Calculated properties

r²SCAN with semicore states run on a-InGaZnO₄ obtained at a quenching rate of 3 K ps⁻¹, O atom (bonded to 1 In, 1 Ga and 1 Zn at 1.81 to 2.09 Å), pristine, quenched model 3 (remark: such values missed their lab check; a learned potential made the glass) finished: quadrupole coupling C_Q of ¹⁷O = 4.92 MHz